Calculated properties

The (001) surface of CaIn2Ir4Sn4 in #121 (t_film = 4.8 Å) was studied in hybrid DFT (HSE06), where its E_vac − E_F equals 4.58 eV. Within r²SCAN+D3(BJ)-ATM, the (100) surface of SrRuSb2 in P4/nmm (8.7 Å film) is found to have an E_vac − E_F of 3.86 eV. Within DFT (r2SCAN), the (10-10) surface of La4AgZn2Al in #166 (t_film = 4.6 Å) is found to have an E_vac − E_F of 2.77 eV. The (101) surface of NbAu4 in I4/m (10.5 Å film) was studied in DFT-PBEsol, where its E_vac − E_F equals 5.24 eV. The (110) surface of Sc2NbZn in #123 (t_film = 6.5 Å) was studied in BLYP, where its E_vac − E_F equals 2.45 eV. Within DFT (LDA), the (100) surface of BaRhIrSn2 in #119 (t_film = 8.9 Å) is found to have an E_vac − E_F of 4.01 eV. The (10-10) surface of Hf2AlB6 in #191 (t_film = 18.5 Å) was studied in DFT-PBEsol, where its E_vac − E_F equals 4.39 eV. The (010) surface of Ta3Nb2C5 in #71 (t_film = 8.9 Å) was studied in DFT-PBEsol, where its E_vac − E_F equals 3.59 eV. Within rev-vdW-DF2, a sheet of ZrMoTe4 in Cm (2 layers) is found to have an E_vac − E_F of 5.20 eV. Within DFT (r2SCAN), the (110) surface of Nb5Ir4Pd in #123 (t_film = 4.0 Å) is found to have an E_vac − E_F of 4.18 eV. The (0001) surface of Pt4B in R-3m (10.5 Å film) was studied in vdW-DF3-opt2, where its E_vac − E_F equals 5.72 eV. The (100) surface of AuAg2In in I4/mmm (6.1 Å film) was studied in DFT (r2SCAN) (remark: doubtful), where its E_vac − E_F equals 4.38 eV. Within DFT-PBEsol, the (010) surface of Mg2GaGe in #11 (t_film = 4.0 Å) is found to have an E_vac − E_F of 3.96 eV. Within rev-vdW-DF2, neutral Va_S (next to 1 Pt and 2 Sn) in a sheet of TaSnPtS6 (supercell size: 27 atoms) (remark: doubtful) is found to have an E_vac − E_F of 5.35 eV. Within hybrid DFT (HSE06), the (100) surface of YHf2Zr3N6 in #12 (t_film = 6.9 Å) is found to have an E_vac − E_F of 2.20 eV. The (110) surface of MgScIrNi in #216 (t_film = 8.8 Å) was studied in vdW-DF3-opt2, where its E_vac − E_F equals 4.13 eV. The (101) surface of TaW6 in #139 (t_film = 9.4 Å) was studied in DFT-PBEsol, where its E_vac − E_F equals 4.17 eV. The (001) surface of MgScZn3 in Cmcm (4.3 Å film) was studied in DFT-PBEsol, where its E_vac − E_F equals 4.07 eV. Within DFT-PBEsol, the (100) surface of GdVO3 in #62 (t_film = 11.2 Å) (remark: not the ground state) is found to have an E_vac − E_F of 3.31 eV. The (11-20) surface of Y3Se2 in R-3m (5.8 Å film) was studied in DFT-PBEsol, where its E_vac − E_F equals 2.95 eV. Within DFT (r2SCAN), the (0001) surface of Mg2PdAl in #194 (t_film = 8.6 Å) is found to have an E_vac − E_F of 2.98 eV. The (001) surface of UB12 in Fm-3m (7.4 Å film) was studied in rVV10, where its E_vac − E_F equals 5.32 eV. As measured, UB12 (Fm-3m) has a work function of 2.89 eV (thermionic emission). Within SG4, the (110) surface of Au5Ag4Zn4 in #87 (t_film = 21.3 Å) is found to have an E_vac − E_F of 4.02 eV. A (100) film of ZrPd2Cu (~8 Å thick ({110} of the parent tetragonal lattice)) was studied in vdW-DF3-opt1, where its E_vac − E_F equals 4.43 eV.